(1 1 0)-oriented monoclinic ZnAl4O7 surface [C2/c], O termination above Al by r2SCAN → surface energy 1.61 J/m2
(1 0 0)-oriented tetragonal SmRhSi3 surface [I4mm], SmRhSi3 termination above SmRhSi3 by r2SCAN → surface energy 1.23 J/m2
(1 1 0)-oriented orthorhombic ordered MgSe0.75S0.25 surface [Pmn21], MgSe termination above MgSe and MgSe by r2SCAN+rVV10 → surface energy 0.63 J/m2
BaSr2O3 [P-3m1], (10-10) surface, ending in half a plane of BaO over SrO by r2SCAN → surface energy 0.99 J/m2
(0 1 0)-oriented orthorhombic Ca3Ga2As4 surface [Pnnm], Ca termination above As by r2SCAN → surface energy 0.80 J/m2
(1 1 0)-oriented L21 Ni2ZnGe surface, Ni2ZnGe termination above Ni2ZnGe by r2SCAN → surface energy 1.15 J/m2
(10-10)-oriented hexagonal calcium iridate surface [P6322], Ca termination above 2 O by r2SCAN → surface energy 0.82 J/m2
SmZn2Al2 [I4/mmm], (001) surface, ending in half a plane of Sm over Zn by r2SCAN → surface energy 1.70 J/m2
(3 1 0)-oriented cubic Ca3PI3 surface [I4132], half a plane of I termination above Ca by r2SCAN+rVV10 → surface energy 0.43 J/m2
(2 1 1)-oriented orthorhombic YVB4 surface [Pbam], YVB4 termination above YVB4 by r2SCAN → surface energy 2.46 J/m2
(0 0 1)-oriented monoclinic CoAlSi surface [P21/m], Al termination above CoSi by r2SCAN → surface energy 1.59 J/m2
(10-10)-oriented B8 aluminium phosphide surface, half a plane of Al termination above P by r2SCAN → surface energy 1.09 J/m2
Ni2W(CN)8 [I4/mcm], (211) surface, ending in C over N, C and C by r2SCAN → surface energy 0.62 J/m2
(4 0 -1)-oriented monoclinic Mn2NbSe6 surface [C2/m], Se (out of MnSe) termination above Mn (out of MnSe) and Se by r2SCAN+rVV10 → surface energy 0.34 J/m2
(0 0 1)-oriented tetragonal ordered Cd0.5Zn0.5S surface [P-4m2], half a plane of Cd termination above S by r2SCAN → surface energy 0.74 J/m2
(1 0 0)-oriented cubic manganese metal surface [P4132], 2 Mn termination above Mn by r2SCAN → surface energy 1.86 J/m2
Ni2GaO4 [Fd-3m], (110) surface, ending in half a plane of O over half a plane of NiO and NiGaO2 by r2SCAN → surface energy 1.68 J/m2
(1 0 0)-oriented orthorhombic W3NiB3 surface [Cmcm], W3NiB3 termination above W3NiB3 by r2SCAN → surface energy 4.10 J/m2
Sc3MgRu2 [P4/mmm], (101) surface, ending in Ru over Sc by r2SCAN → surface energy 1.78 J/m2
(1 0 1)-oriented tetragonal CaNi4Sn2 surface [I4/mcm], Ni termination above Sn by r2SCAN → surface energy 1.35 J/m2
(0 1 0)-oriented orthorhombic MnGa2TeO8 surface [Cmmm], 2 O termination above MnGa2TeO4 by r2SCAN+U → surface energy 0.53 J/m2
(10-14)-oriented rhombohedral YZrAs2 surface [R-3m], YZrAs2 termination above YZrAs2 by r2SCAN → surface energy 0.73 J/m2
monoclinic HfO2 [P21/c], (10-1) surface, ending in O over Hf by r2SCAN → surface energy 1.62 J/m2
(01-11)-oriented trigonal BaSn2 surface [P-3m1], Sn termination above Ba by r2SCAN → surface energy 0.48 J/m2